Calculated properties

AlZr$_{3}$N (No. 63), Va$_\text{Al}^{0}$ defect, aluminum chemical potential at its upper limit by r²SCAN → unrelaxed formation energy 3.11 eV, change of net moment 0.0 μB
C$_{10}$H$_{14}$Cl$_{4}$CoN$_{4}$ (No. 15), Va$_\text{N}^{0}$ defect, 8f (0.17, 0.38, 0.96), under nitrogen-rich growth conditions by r2SCAN+rVV10 → unrelaxed formation energy 8.43 eV, change of net moment -1 μB
Cr$_{3}$Nb$_{3}$N (No. 227), Va$_\text{Cr}^{0}$ defect, in the chromium-rich limit, 32e position at fractional coordinates 0.2, 0.2, 0.2 by r²SCAN → unrelaxed formation energy 2.61 eV, change of net moment -0.3 μB
Ba$_{3}$InB$_{3}$O$_{9}$ (No. 148), Va$_\text{B}^{0}$ defect, boron chemical potential at its upper limit by r²SCAN → unrelaxed formation energy 10.67 eV, change of net moment 1 μB
Fe$_{6}$NbGe$_{6}$ (No. 191), Va$_\text{Ge}^{0}$ defect, 2d (1/3, 2/3, z) with z = 0.5, Ge-rich chemical potentials by r²SCAN → unrelaxed formation energy 1.31 eV, change of net moment 0.0 μB
Be$_{2}$SeS (No. 122), Va$_\text{Se}^{0}$ defect, selenium chemical potential at its upper limit by r²SCAN → unrelaxed formation energy 5.25 eV, change of net moment 0.0 μB
Fe6Ga5 (C2/m), neutral Fe vacancy, site 4e at 0.25 0.25 0, Fe-rich by r²SCAN → unrelaxed formation energy 1.14 eV, change of net moment -2.4 μB
Heusler AlZrCu$_{2}$, Va$_\text{Cu}^{0}$ defect, copper chemical potential at its upper limit by r²SCAN → unrelaxed formation energy 0.82 eV, change of net moment 0.0 μB
Heusler Fe2TiSn (Fm-3m), neutral Sn vacancy, Sn-rich by r²SCAN (remark: ends as Fe on Sn's site beside a vacancy of Fe) → unrelaxed formation energy 4.65 eV, change of net moment 2.2 μB
Fe$_{2}$Ca$_{3}$O$_{7}$ (No. 36), Va$_\text{Ca}^{0}$ defect, Wyck. 8b, frac. coords. 0.19 0.24 0.06, Ca-rich environment by r2SCAN+U → unrelaxed formation energy 9.48 eV, change of net moment -2 μB
apatite-type Sr$_{10}$P$_{6}$O$_{24}$S, Va$_\text{P}^{0}$ defect, phosphorus chemical potential at its upper limit by r²SCAN → unrelaxed formation energy 17.55 eV, change of net moment 1 μB
Sc$_{7}$SiS$_{5}$ (No. 63), Va$_\text{Sc}^{0}$ defect, 8f (0, 0.36, 0.54), under scandium-rich growth conditions by r²SCAN → unrelaxed formation energy 1.50 eV, change of net moment 0.0 μB
ScBa$_{2}$O$_{4}$ (No. 139), Va$_\text{Sc}^{0}$ defect, scandium chemical potential at its upper limit by r²SCAN → unrelaxed formation energy 14.00 eV, change of net moment 1 μB
Pt$_{2}$BaP$_{3}$ (No. 14), Va$_\text{Ba}^{0}$ defect, barium chemical potential at its upper limit by r²SCAN → unrelaxed formation energy 4.74 eV, change of net moment 0.0 μB
Mg2Rh5ZnB2 (P4/mbm), neutral Mg vacancy, Mg-rich by r²SCAN → unrelaxed formation energy 3.29 eV, change of net moment 0.0 μB
Ag$_{3}$NSeO$_{3}$ (No. 161), Va$_\text{O}^{0}$ defect, oxygen chemical potential at its upper limit by r²SCAN → unrelaxed formation energy 1.62 eV, change of net moment 0.0 μB